Calculations on a Pb substitutional on Ag (14-fold site) in SrAg₆Sn₂ (space group P4/mmm, no. 123) (1/24 substitution) with r2SCAN yield a DOS near E_F (about ±0.4 eV) of 0.282 states/eV per atom.

Calculations on a Mn substitutional on Al (site 1 of 2) in Al₄Zr₂C₅ (space group R3̄m, no. 166) (1/12 substitution) with PBEsol yield a substitution energy of 0.74 eV.

Calculations on the neutral Mg vacancy (site 3 of 3) in Ba₂Mg₄GaSn₃ (space group P4̄m2, no. 115) (30-atom supercell, elemental reference states) with PBEsol (remark: doubtful: the cell's symmetry or starting geometry may have kept it from a lower structure) yield an E_f of 0.89 eV.

Calculations on a Sc substitutional on As in Ag₃AsO₄ (space group P4̄3n, no. 218) (1/4 substitution) with HSE06 yield a DOS near E_F (about ±0.4 eV) of 0.337 states/eV per atom.